Simulation summary

DFT (r2SCAN) predicts that Sc2O [P42/mnm] has a bulk modulus K of 120 GPa.
DFT (r2SCAN) gives cubic Ir32ZnAl31 [Im-3m, no. 229] a bulk modulus K of 252 GPa.
r2SCAN+U gives TiV9O25 [P21/m] a bulk modulus K of 81 GPa.
DFT (r2SCAN) predicts that orthorhombic LuNiGe [Pnma, no. 62] has a bulk modulus K of 125 GPa.
DFT (r2SCAN) gives Li2Ti4N5 [P-3m1] a bulk modulus K of 84 GPa.
r2SCAN+rVV10 predicts that monoclinic Rb2BeSiTe2Se2 [Cc, no. 9] has a bulk modulus K of 24 GPa.
r2SCAN+rVV10 gives orthorhombic RbAuSe [Cmcm, no. 63] a bulk modulus K of 19 GPa.
r2SCAN+rVV10 predicts that rhombohedral ordered Ge0.25Si0.75 [R-3m, no. 166] has a bulk modulus K of 92 GPa.
DFT (r2SCAN) predicts that hexagonal KHf3N4 [P6_3mc, no. 186] (spin polarization neglected) has a bulk modulus K of 161 GPa.
r2SCAN+rVV10 gives tetragonal Na7AgTe4 [P4_2/nmc, no. 137] a bulk modulus K of 24 GPa.
DFT (r2SCAN) gives hexagonal Sc2Nb2AlC2Br [P6_3/mmc, no. 194] a bulk modulus K of 132 GPa.
DFT (r2SCAN) predicts that rhombohedral Pd7InBi13 [R3, no. 146] has a bulk modulus K of 81 GPa.
DFT (r2SCAN) gives monoclinic PdCu3Zn2 [C2/m, no. 12] a bulk modulus K of 150 GPa.
r2SCAN+rVV10 predicts that TaNbSi4 [F222] has a bulk modulus K of 177 GPa.
DFT (r2SCAN) predicts that cubic Ti8Ru8Ir8Ga7Si [F-43m, no. 216] has a bulk modulus K of 250 GPa.
DFT (r2SCAN) gives BaCa4O5 [R-3m] a bulk modulus K of 105 GPa.